Calculations on tetragonal CoNi3 [I4/mmm] with AM05 yield a theoretical bandgap energy of 0.00 eV.
With DFT-LDA, we obtain for YLuF2Cl4 [C2] a theoretical bandgap energy of 4.57 eV.
Calculations on cubic Ti3Ga [Pm-3m] with HISS yield a theoretical bandgap energy of 0.00 eV.
Calculations on ZnC4H4Se2S2 [C2] with optB88-vdW yield a theoretical bandgap energy of 2.03 eV.
With HSEsol, we obtain for tetragonal Mg2La2Pd [I4/mmm] (+1.5% (001) biaxial strain) a theoretical bandgap energy of 0.00 eV.
With r²SCAN+rVV10, we obtain for tetragonal TiVCo2P2 [P-4m2] a theoretical bandgap energy of 0.00 eV.
With DFT (PBEsol), we obtain for Li2CaMgBr4Cl2 [P1] (+1% uniaxial strain along [010]) a theoretical bandgap energy of 4.56 eV.
Calculations on tetragonal BaYF5 [P4/mmm] (-2.25% (001) biaxial strain) with HSE06 hybrid DFT yield a theoretical bandgap energy of 8.66 eV.
Calculations on monoclinic ScAlN2 [C2/m] with DFT-LDA yield a theoretical bandgap energy of 1.40 eV.
With HISS, we obtain for cubic AlN (aluminium nitride) [Fm-3m] a theoretical bandgap energy of 7.18 eV. In the lab, AlN (adamantine, P63mc) shows a band gap of 6.2 eV (300 K).
Calculations on tetragonal Ta3Cr [P4/mmm] (-1% (100) biaxial strain) with MS1 yield a theoretical bandgap energy of 0.00 eV.
Calculations on LaPdZnGa2 [I-4m2] with DFT-LDA yield a theoretical bandgap energy of 0.00 eV.
With HSE06 hybrid DFT, we obtain for monoclinic HgAlSBr [Cm] a theoretical bandgap energy of 2.27 eV.
With r²SCAN0+SOC, we obtain for triclinic LaIn2AuO6 [P-1] a theoretical bandgap energy of 4.69 eV.
Calculations on cubic ReSTe [F-43m] with HISS yield a theoretical bandgap energy of 0.79 eV.
Calculations on cubic LiPd2H [Fd-3m] with mBEEF yield a theoretical bandgap energy of 0.00 eV.
With HSE06 hybrid DFT, we obtain for LaTlSSe [R3m] a theoretical bandgap energy of 2.53 eV.
With B1WC, we obtain for TiZr2S3Se3 [P3m1] a theoretical bandgap energy of 1.01 eV.
With r²SCAN+rVV10, we obtain for orthorhombic Ta4Nb4MnFe [Cmmm] a theoretical bandgap energy of 0.00 eV.
Calculations on orthorhombic ZnSb2 [Pna2_1] with DD-r²SCANH+SOC yield a theoretical bandgap energy of 1.23 eV.
With r²SCAN+D3(BJ), we obtain for triclinic VMoS3Se [P1] a theoretical bandgap energy of 0.00 eV.
With HSE06 hybrid DFT, we obtain for orthorhombic BaSrO4 [Pmmm] ((1+1) SL) a theoretical bandgap energy of 3.69 eV.
Calculations on trigonal Sc2O2Te [P-3m1] with HSE06 hybrid DFT (remark: doubtful) yield a theoretical bandgap energy of 0.43 eV.
Calculations on monoclinic BaSr2Pb3Se6 [C2/m] with r²SCAN0 yield a theoretical bandgap energy of 3.05 eV.